r²SCAN run on tetragonal GaIn5S8 in I-4 finished: mean phonon frequency (In) = 102 cm-1, mean phonon frequency (Ga) = 162 cm-1, mean phonon frequency (S) = 205 cm-1
r²SCAN run on half-Heusler MnPtSn finished: mean phonon frequency (Mn) = 161 cm-1, mean phonon frequency (Pt) = 108 cm-1, mean phonon frequency (Sn) = 133 cm-1
r2SCAN+U run on monoclinic BaO6W2 in C2/m finished: mean phonon frequency (Ba) = 88 cm-1, mean phonon frequency (W) = 175 cm-1, mean phonon frequency (O) = 449 cm-1
r²SCAN run on tetragonal LaScSi in I4/mmm finished: mean phonon frequency (La) = 96 cm-1, mean phonon frequency (Sc) = 166 cm-1, mean phonon frequency (Si) = 221 cm-1
r²SCAN run on monoclinic Cu2HgS2SiTe2 in C2 finished: mean phonon frequency (Cu) = 111 cm-1, mean phonon frequency (Hg) = 58 cm-1, mean phonon frequency (Si) = 337 cm-1, mean phonon frequency (Te) = 118 cm-1, mean phonon frequency (S) = 255 cm-1
r²SCAN run on rhombohedral B2O6ScSr in R-3 finished: mean phonon frequency = 456 cm-1, Debye temperature of the mean phonon frequency = 874 K, widest phonon gap = 256 cm-1, zero point energy = 84.7 meV/atom, isochoric specific heat at 298 K = 0.689 J/(g K)
r2SCAN+rVV10 run on orthorhombic Br3CsPb finished: mean phonon frequency (Cs) = 47 cm-1, mean phonon frequency (Pb) = 67 cm-1, mean phonon frequency (Br) = 74 cm-1
r2SCAN+rVV10 run on Ba6P3O in Cmc21 finished: mean phonon frequency (Ba) = 78 cm-1, mean phonon frequency (P) = 172 cm-1, mean phonon frequency (O) = 265 cm-1
r²SCAN run on Ni2TiIn in Fm-3m finished: mean phonon frequency (Ni) = 141 cm-1, mean phonon frequency (Ti) = 212 cm-1, mean phonon frequency (In) = 148 cm-1
r²SCAN run on monoclinic B4F2Gd4O11 in C2/c finished: mean phonon frequency (Gd) = 131 cm-1, mean phonon frequency (B) = 863 cm-1, mean phonon frequency (O) = 522 cm-1, mean phonon frequency (F) = 248 cm-1
r2SCAN+rVV10 run on orthorhombic K3PS4 in Pnma finished: mean phonon frequency (K) = 111 cm-1, mean phonon frequency (P) = 410 cm-1, mean phonon frequency (S) = 222 cm-1
r2SCAN+U run on monoclinic MoO6ScSr2 in P2_1/c finished: mean phonon frequency (Sr) = 125 cm-1, mean phonon frequency (Sc) = 297 cm-1, mean phonon frequency (Mo) = 262 cm-1, mean phonon frequency (O) = 390 cm-1
r²SCAN run on rhombohedral CCdN2 in R-3m finished: mean phonon frequency (Cd) = 116 cm-1, mean phonon frequency (C) = 846 cm-1, mean phonon frequency (N) = 561 cm-1
r²SCAN run on tetragonal ErO4V in I4_1/amd finished: mean phonon frequency (Er) = 133 cm-1, mean phonon frequency (V) = 436 cm-1, mean phonon frequency (O) = 439 cm-1
r²SCAN run on orthorhombic B3FeMn in Cmcm finished: mean phonon frequency (Mn) = 224 cm-1, mean phonon frequency (Fe) = 239 cm-1, mean phonon frequency (B) = 613 cm-1
r2SCAN+rVV10 run on orthorhombic HgTe2Zn in Pmn2_1 finished: mean phonon frequency (Hg) = 61 cm-1, mean phonon frequency (Zn) = 133 cm-1, mean phonon frequency (Te) = 112 cm-1